r2SCAN on a learned potential's geometries predicts that a single Cl atom inserted into amorphous TiN (average over structural realizations) (remark: one hop may have a higher saddle; an unconverged hop may be higher; the chain of hops may not join up in DFT; a learned potential made the glass) has a mean jump length along the easiest percolating path of 1.1 angstrom.

r2SCAN on a learned potential's geometries predicts that an extra B atom in amorphous TaN (mean over cells) (remark: a learned potential made the glass) has a mean jump length along the easiest percolating path of 1.2 angstrom.